DFT results

We ran B3LYP-D4/C-PCM with 12 explicit outer waters on [MgCl(OH)(H₂O)₄] in water (singlet state, octahedral geometry) and found that its mean distance from magnesium to the coordinated chlorine atoms is 2.587 Å, its average Mg–O(hydroxide) bond length is 2.034 Å, its mean bond length ⟨Mg–Ow⟩ is 2.123 Å, its number of H-bonds donated by the solute to the outer waters is 7 and its number of hydrogen bonds accepted from outer-sphere water molecules is 6.